Calculated properties

K2GeAs2 (Ibam), neutral germanium monovacancy, 30-atom supercell; r2SCAN; total magnetic moment per cell 4 Bohr magnetons; largest local magnetic moment (spin contribution) 0.339 Bohr magnetons
PtSeTe (P3m1), bromine replacing selenium, 1 in every 9 substituted; MACE-MPA-0 (machine-learned potential) (remark: doubtful: it includes the strain energy of another functional's geometry); ΔE_sub 0.18 eV
TaW3Ge4Si4 (Cm); LAK; theoretical band gap Eg 0.00 eV
zinc blende SnC(110) surface, H-capped slab of thickness 10.8 Å; PBEsol; E_vac − E_VBM 4.43 eV